First-principles data

We ran DFT (r2SCAN) on the (10-12) symmetric tilt grain boundary about the [1-210] axis in hcp Os and found that its minimum Os-Os internuclear distance is 2.56 angstrom.